With HSE06, we obtain for orthorhombic Pd2B (Pnnm) (uniaxial [001] strain of +2%, laterally clamped) an electronic DOS in a window of about ±0.2 eV centered on the Fermi energy of 0.220 states/eV per atom, an energy relative to the unstrained structure of 3.956 meV atom⁻¹ and an axial stress under uniaxial loading (tensile positive) of 4.810 GPa.
With CHGNet 0.3.0 (machine-learned potential), we obtain for tetragonal AlGe2Sb (I-42d) (-0.8% (001) biaxial strain) (remark: doubtful: it relaxed to a cell whose proportions differ from the given one's by over 8%; without LO-TO splitting) a highest-frequency Γ mode without LO–TO splitting of 331 cm-1.
With AM05, we obtain for rhombohedral CaNbO3 (R-3c) a formation energy from the elements of -2.87 eV per atom.
With HSE06+BSE, we obtain for tetragonal RbK2H2F (I4/mmm) (-0.75% (001) biaxial strain) a binding energy Eb of the lowest-energy direct exciton of 1.227 eV, a lowest optically allowed excitonic transition energy of 3.737 eV and a refractive index n at 589 nm with electron-hole interaction of 1.814.
Calculations on L12 Pt3Pd with optB86b-vdW (remark: doubtful) yield an average vF of 2.829 10⁵ m/s.
Calculations on ZnCu2Cl4 (I-42m) (at 16 GPa) with HSE06+BSE yield a refractive index n at 589 nm with electron-hole interaction of 2.109.
With HSE06, we obtain for monoclinic In2SnI4 (C2/m) (under an applied pressure of 1 GPa) a computed Eg (direct) of 1.260 eV.
Calculations on LiTlCl2 (Cmcm) (-1.5% biaxial strain in the (010) plane) with PBEsol yield a lowest zone-centre optic mode frequency (negative when imaginary) of -26.75 cm-1, a mean clamped-ion dielectric constant of 3.847 and an isotropically averaged refractive index n(λ → ∞) of 1.961.
Calculations on orthorhombic Hg4CdSe2Te3 (Imm2) (+1% equibiaxial strain in (010), other strain components zero) with r2SCAN yield a computed band-gap energy of 0.00 eV.
With PET-MAD-S 1.6 (machine-learned potential), we obtain for trigonal InAl2P2As (P3m1) (+3% (10-10) biaxial strain) an energy relative to the unstrained structure of 17.50 meV atom⁻¹ and a mean in-plane normal stress in the tension-positive convention of 3.962 GPa.
With PET-OMAD-S (machine-learned potential), we obtain for trigonal Mg2ZrN2 (P-3m1) a formation energy from the elements of -1.15 eV per atom.
Calculations on monoclinic Ti6Al3CN2 (C2/m) (at the lattice parameters of Hf6Al3CN2) with HSE12s yield a computed band-gap energy of 0.00 eV.